First-principles data

1. α-cristobalite SiO$_{2}$(101) surface with 4.9 single silanol groups/nm², reaction La-O-H* + Ti(OMe)4 → La-O-Ti(OMe)3* + MeOH (next cycle's ligand exchange; following O-H* + LaCp3 → O-La(C5H5)2* + CpH and then O-La(C5H5)2* + H2O → O-La(C5H5)(OH)* + CpH and then O-La(C5H5)(OH)* + H2O → O-La(OH)2* + CpH; the grafted La is bonded to two O and two OH of the surface), 1.63 nm² cell: HSE06-D3(BJ)//r2SCAN+rVV10 (remark: not checked against measurements; the starting surface has a lower form) adsorption energy prior to reaction (negative values indicate binding) -2.29 eV, reaction energy from separated reactants to separated products -1.21 eV, reaction energy from separated reactants to separated products at the most favorable site found -1.35 eV, energy of reaction with all products still adsorbed, relative to the isolated reactants -1.82 eV, gaseous product desorption energy 0.61 eV